Calculated properties

compound & case & theory & remark & result \\
\hline
amorphous In-Zn mixed oxide with a molar In-to-Zn ratio of 1:3 & Zn atom (bonded to 4 O; 3.97 Å from the defect) at interstitial H (charge -1; as H on metal; nearest metals Zn at 1.7 Å, In at 1.9 Å, Zn at 2.2 Å, In at 2.5 Å and Zn at 2.9 Å) & r2SCAN meta-GGA & not checked against measurements; a learned potential made the glass; usually not the lowest form at this charge; without the cell's charged background, about 0.2 eV higher per unit of positive charge; with the core hole its sign may differ & initial-state chemical shift of the Zn 1s binding energy from its mean in the defect-free film 0.01 eV; ΔE_B(Zn 1s, initial state) with respect to the same site in the defect-free cell -0.16 eV \\
bare InAs(110) surface & C atom (in C2H6In; bonded to 3 H and In; one of 2 alike) of the adsorbed product of the step InMe3 → InMe2* + Me*, coverage 0.64 per nm² & r2SCAN ΔSCF on r2SCAN+rVV10 geometries & its lab check passed, but had no case like this; the product may have lower forms & E_B(C 1s) (adsorbate-free surface E_vac = 0, calibrated to one experimental line) 288.52 eV \\